Calculated properties

Formula, Space group, Case, Theory, Result, measured
ScSnTe, P4/nmm, (110) surface, r2SCAN meta-GGA, surface energy γ 0.57 J/m², -
cubic Sc3GaO, Pm-3m, spin-orbit: if heavy, isotropic Eliashberg theory in r²SCAN, Tc from the isotropic Eliashberg equations using r2SCAN with any SOC correction applied 0.3 K, -
tetragonal CaPb4Te5, I4/m, -, r²SCAN+rVV10, calculated Eg^dir 1.54 eV, -
rhombohedral ordered Ga0.2Al0.8N, R3m, -, r2SCAN meta-GGA, average volume per atom 10.6 Å^3/atom, -
CaRe2N4, Pnnm, temperature: 300, r2SCAN meta-GGA, "κph ∥ c (300 K, BTE, r2SCAN) 34.49 W m-1 K-1", -
trigonal KZr5N6, P-3m1, -, "phonons alone in r²SCAN, at 300 K", "electron λ_mfp (300 K, r2SCAN) 2.6 nm", -
trigonal Sc2SbI2, P-3m1, -, r2SCAN meta-GGA, total magnetic moment per atom 0.00 μ_B/atom, -
(10-10)-oriented hexagonal W2PN surface, P-6m2, -, r2SCAN meta-GGA, surface energy γ 1.86 J/m², -
tetragonal CrO2, I4/m, -, r2SCAN meta-GGA, total magnetic moment per atom 0.67 μ_B/atom, CrO2 (P42/mnm): saturation moment per atom 0.677 μB (extrapolated to 0 K)
monoclinic ZnBe3Te4, C2, -, r2SCAN meta-GGA, modulus of rigidity (G) 37 GPa; tensile modulus 92 GPa, -
(110)-oriented ramsdellite TiO2 surface, Pnma, -, r2SCAN meta-GGA, surface energy γ 0.66 J/m², "TiO2 (rutile, P42/mnm): mean surface energy 2.2 J/m² (anhydrous surface)"
monoclinic ordered ZnZr0.25Ti0.75N2, Cm, -, r²SCANh, mass density 5.73 g/cc, -
rhombohedral Ca2Al3C4, R-3m, -, r2SCAN meta-GGA, calculated Eg^dir 1.96 eV, -
tetragonal LaN, I4mm, -, r2SCAN meta-GGA, total magnetic moment per atom 0.00 μ_B/atom, -
cubic AcN, Fm-3m, -, HSE06 hybrid DFT, calculated bandgap 0.58 eV, -
2H-MoTe2, P63/mmc, -, vdW-DF-cx, total magnetic moment per atom 0.00 μ_B/atom, -
(2-1-12)-oriented trigonal Sr6Ca2YO9 surface, P-31m, -, r²SCAN+rVV10, surface energy γ 0.62 J/m², -
hexagonal AgScO2, P63/mmc, -, HSE06 hybrid DFT, calculated Eg^dir 4.24 eV; mass density 5.54 g/cc; signed distance to the hull of all other phases (positive above) -28 meV per atom, -
monoclinic Hg2TeF5, Cm, -, r²SCAN+rVV10, mass density 7.18 g/cc; signed distance to the hull of all other phases (positive above) 21 meV per atom; atomization energy per atom 2.78 eV per atom; density of states at the Fermi level 0.03 per eV per atom, -
KInTe, Pnma, (101) surface, r2SCAN meta-GGA, ionization energy 3.38 eV, -
rutile-type ZrO2, P42/mnm, temperature: 300, Boltzmann equation in r²SCAN, "κl,avg (300 K, phonon BTE, r2SCAN) 18.56 W m-1 K-1; smallest principal value of the lattice thermal conductivity tensor at room temperature from the Boltzmann transport equation with r²SCAN 16.15 W m-1 K-1; κph anisotropy ratio (max/min, 300 K, r2SCAN-BTE) 1.45; mean fractional phonon linewidth at room temperature from r²SCAN Boltzmann transport calculations 2.05 %; proportion of κL due to wave-like phonon tunnelling at room temperature (Boltzmann equation, r2SCAN) 1.72 %", "ZrO2 (phase not stated): thermal conductivity 2.09 W/(m K) (ceramic, 293 K, 3-10% porosity)"
monoclinic Ti2TaWC4, P2/m, -, r2SCAN meta-GGA, mass density 10.14 g/cc; signed distance to the hull of all other phases (positive above) 63 meV per atom; atomization energy per atom 7.66 eV per atom; density of states at the Fermi level 0.32 per eV per atom, -
orthorhombic ThSc2Pd, Cmcm, -, r2SCAN meta-GGA, total magnetic moment per atom 0.00 μ_B/atom, -
(110)-oriented cubic PtGeTe surface, P213, -, r²SCAN+rVV10, surface energy γ 1.29 J/m², -